Calculated properties

Q: What does PBE give for a neutral H interstitial in Mg4SnSi3N8 (P-4) (32-atom cell, from the pure elements) (remark: doubtful: it includes the strain energy of another functional's geometry)?
A: The formation energy is 2.6 eV.

Q: What does LDA give for Va<sub>Al</sub><sup>0</sup> (site 3 of 5) in Al<sub>5</sub>BN<sub>4</sub>P<sub>2</sub> (P3m1, trigonal) (36-atom cell, μ<sub>i</sub> = μ<sub>i</sub>(pure element))?
A: The formation energy is 1.8 eV.

Q: What does r2SCAN give for Va<sub>As</sub><sup>0</sup> in In<sub>2</sub>Al<sub>2</sub>P<sub>3</sub>As (P1, triclinic) ((001) biaxial strain ε = +0.5% (indexed on the ordered crystal's axes), 32 atoms per cell, elemental reference states) (remark: doubtful: it includes the strain energy of another functional's geometry)?
A: The formation energy is 3.7 eV.

Q: What does r2SCAN+rVV10 give for H<sub>i</sub><sup>0</sup> in luzonite AlGa<sub>3</sub>As<sub>4</sub> (P-43m, cubic) (64-atom cell, μ<sub>i</sub> = μ<sub>i</sub>(pure element)) (remark: doubtful: it includes the strain energy of another functional's geometry)?
A: The formation energy is 1.9 eV.

Task: estimate the PBE result for a neutral Si-on-Ge antisite in GeSi5 (Cmc21) (36-atom cell, Ge-rich).
Answer: formation energy -0.2 eV

Q: What does TPSS give for Zr<sub>W</sub><sup>0</sup> in cubic Laves phase ZrW<sub>2</sub> (24-atom simulation cell, W-rich chemical potentials) (remark: doubtful: it includes the strain energy of another functional's geometry)?
A: The formation energy is 1.3 eV.

Q: What does PET-OMAD-S (machine-learned potential) give for Va<sub>S</sub><sup>0</sup> (next to 2 Hf and 1 Zr) in HfZrS<sub>2</sub>Te<sub>2</sub> (Pm, monoclinic) (24-atom cell, μ<sub>i</sub> = μ<sub>i</sub>(pure element)) (remark: doubtful: it includes the strain energy of another functional's geometry)?
A: The formation energy is 3.5 eV.

Q: What does PBEsol give for Va<sub>Ti</sub><sup>0</sup> (site 1 of 2) in HfWTi<sub>2</sub>O<sub>8</sub> (Cmm2, orthorhombic) (24-atom cell, μ<sub>i</sub> = μ<sub>i</sub>(pure element)) (remark: doubtful)?
A: The formation energy is 4.4 eV.